Calculated properties

| Crystal | Symmetry | Functional | Result |
|---|---|---|---|
| Ge1 Sc4 Te4 | C2/m | r²SCAN0 | calculated band gap E_g 0.65 eV |
| Hf3SnO8 | P2 | G0W0@r²SCAN, with spin-orbit coupling where it matters, at 300 K | G0W0 hole density-of-states effective mass 5.94 mₑ |